{"compound": "tetragonal CdSnP2 (100) on top of orthorhombic FeAs2 (101)", "method": "r2SCAN+rVV10 with HSE06 band edges", "VBM of the film relative to the substrate [eV]": -0.04, "CBM of the film relative to the substrate [eV]": -0.17}
{"compound": "P-3m1 Sb2Te(0001) on Pca21 ZrO2(100)", "method": "r2SCAN+rVV10 with HSE06 band edges", "remark": "this method failed a lab check: a barrier's change between two metals on one substrate", "electron barrier height [eV]": 1.67, "hole barrier height [eV]": 3.83}
{"compound": "RuAl (110)/calcite-type MgCO3 (10−14)", "method": "r2SCAN+rVV10 with HSE06 band edges", "electron barrier height [eV]": 2.66}
{"compound": "Pnnm CrB4(100) on P-3m1 Nd2O2Se(01-11)", "method": "r2SCAN+rVV10", "smallest cross-interface atomic separation [angstrom]": 1.92, "potential step due to the interface dipole [eV]": 0.53}
{"compound": "tetragonal CuMnAs (001)/cubic Nb3Te (100) stack", "method": "r2SCAN+rVV10", "ideal work of separation [J/m2]": 3.30, "smallest cross-interface atomic separation [angstrom]": 2.64, "work function of the film minus that of the substrate [eV]": 1.01}
{"compound": "film of hexagonal WC (10-11) on rhombohedral BiFeO3 (11-20)", "method": "r2SCAN+rVV10 with HSE06 band edges", "remark": "this method failed a lab check: a barrier's change between two metals on one substrate", "electron barrier height [eV]": 1.36, "hole barrier height [eV]": 2.02}
{"compound": "I-4 ZnGa2Te4(100) on Fm-3m MgSe(100)", "method": "r2SCAN+rVV10 with HSE06 band edges", "VBM of the film relative to the substrate [eV]": -0.24, "CBM of the film relative to the substrate [eV]": -1.24}
{"compound": "orthorhombic InSbS3 (001)/cubic La2O3 (110) stack", "method": "r2SCAN+rVV10", "ideal work of separation [J/m2]": 0.53, "smallest cross-interface atomic separation [angstrom]": 1.99, "potential step due to the interface dipole [eV]": 1.87}
{"compound": "tetragonal ZnGeAs2 (110) on top of tetragonal AgInS2 (110)", "method": "HSE06", "remark": "not checked against measurements", "VBM of the film relative to the substrate [eV]": 0.97, "CBM of the film relative to the substrate [eV]": 0.56}
{"compound": "interface of In0.25Ga0.75As0.0625Sb0.9375 with Al0.375Ga0.625As0.1875Sb0.8125 on Al0.1875Ga0.8125Sb(001)", "method": "HSE06+SOC", "CBM of the second layer relative to the first layer [eV]": 0.310, "VBM of the first layer relative to the second layer [eV]": 0.256, "calculated energy gap of the first layer [eV]": 0.340, "calculated energy gap of the second layer [eV]": 0.906}
{"compound": "cubic Bi4Si3O12 (100)/tetragonal SnO (001) stack", "method": "r2SCAN+rVV10", "ideal work of separation [J/m2]": 0.23, "smallest cross-interface atomic separation [angstrom]": 2.08, "potential step due to the interface dipole [eV]": 0.18}
{"compound": "Zn (0001)/monolayer PdS2 contact", "method": "r2SCAN+rVV10 with HSE06 band edges", "remark": "this method failed a lab check: a barrier's change between two contacts, against spectra", "electron barrier height [eV]": 0.505, "hole barrier height [eV]": 1.732}
{"compound": "HfMo2 contact to SiGe (001)", "method": "r2SCAN with HSE06 band edges", "remark": "this method failed its lab check", "electron barrier height [eV]": 0.45, "hole barrier height [eV]": 0.59}
{"compound": "tetragonal MgF2 (100)/monolayer WS2 stack", "method": "r2SCAN+rVV10", "remark": "an idealized interface; this method failed its lab check", "inverse interface capacitance (electronic response only) [m²/F]": 15.9, "ΔEOT in the optical (ion-clamped) limit [angstrom]": 5.5}
{"compound": "Ti(0001) on LaScO3(001) (orthorhombic perovskite structure)", "method": "r2SCAN+rVV10", "film–substrate separation [angstrom]": 1.25}
{"compound": "Mo5Si3 contact to Si (111)", "method": "r2SCAN", "interfacial energy σ [J/m2]": 1.43}